amorphous mixed oxide of indium, gallium and zinc in the atomic proportions 2:3:1, O vacancy (charge +1; the missing O was bonded to 1 In and 2 Ga; nearest metals Ga at 1.8 Å, In at 1.9 Å, Ga at 2.8 Å, Ga at 3.2 Å and Ga at 3.6 Å) by r²SCAN (remark: not checked against measurements; a learned potential made the glass; this form is never the stable one in HSE06) -> second-moment width √M2 of the full In, Ga and H ESR hyperfine envelope 201.9 mT, overall ESR hyperfine broadening from In, Ga and H nuclei (standard deviation σ, single dominant nucleus excluded) 43.8 mT, unpaired-spin participation ratio relative to the cell size (about 170 atoms) 0.047
gas-phase ligand exchange WH2Cp2 + Al(CH3)3 → WH(CH3)Cp2 + AlH(CH3)2 by PBE0-D3(BJ)//ωB97X-D3(BJ) (remark: not checked against measurements) -> ΔHr(T = 298 K) 80.0 kJ/mol